Simulation summary

When a bismuth dopant on a tantalum site (BiTa) in 3R-TaSe2 (R3m, no. 160) (with 25% bismuth) is calculated with r2SCAN+D3(BJ), the length of lattice vector a is 3.605 angstrom, the unit-cell edge length c is 19.31 angstrom, the average of the 6 shortest interatomic distances from the doping site is 2.854 angstrom and the relative change in volume per atom is 9.380 %.

We ran HSE06 on a fluorine dopant on a chlorine site (FCl) (4-fold site) in monoclinic RbBeCl3 (C2/m, no. 12) (site fraction 1/18) and found that its length of lattice vector a is 11.35 angstrom, its b is 8.855 angstrom, its unit-cell edge length c is 5.429 angstrom, its average distance from the impurity site to its closest neighbour is 1.460 angstrom and its relative change in volume per atom is -1.357 %.

When Pt substituting for Sn in IrSn2 (Fm-3m) (1 in 16) is calculated with r2SCAN, the length of lattice vector a is 6.339 angstrom, the average of the 4 shortest interatomic distances from the doping site is 2.742 angstrom and the relative change in volume per atom is -1.060 %.

We ran r2SCAN on a palladium dopant on a platinum site (PdPt) in tetragonal CoPt2 (I4/mmm, no. 139) (site fraction 1/18) and found that its length of lattice vector a is 2.714 angstrom, its unit-cell edge length c is 11.41 angstrom, its average of the 12 shortest interatomic distances from the doping site is 2.734 angstrom and its relative change in volume per atom is -0.115 %.

We ran r2SCAN on cubic LaYInGa (F-43m, no. 216) and found that its length of lattice vector a is 7.544 angstrom, its mass per unit volume is 6.379 g/cm3, its mean nearest-neighbour (NN) spacing is 3.267 angstrom and its separation of the closest pair of atoms is 3.267 angstrom.

When hexagonal TaSi2 is calculated with r2SCAN, the length of lattice vector a is 4.779 angstrom, the unit-cell edge length c is 6.555 angstrom, the mass per unit volume is 9.111 g/cm3, the mean nearest-neighbour (NN) spacing is 2.566 angstrom and the separation of the closest pair of atoms is 2.548 angstrom. In the lab, it shows a = 4.77, c = 6.55 Å (C40) and a density of 9140 kg/m³ (C40).

When a lead dopant on a ruthenium site (PbRu) in Heusler NbRu2Al (site fraction 1/16) is calculated with r2SCAN, the length of lattice vector a is 6.206 angstrom, the average of the 8 shortest interatomic distances from the doping site is 2.794 angstrom and the relative change in volume per atom is 2.465 %.

We ran r2SCAN on monoclinic In2Ga5P4As3 (Cm, no. 8) and found that its length of lattice vector a is 17.50 angstrom, its b is 4.001 angstrom and its unit-cell edge length c is 9.808 angstrom.